SrNiRuO6 (C2) was studied in r2SCAN+U, where its average electron effective mass equals 5.30 m_e.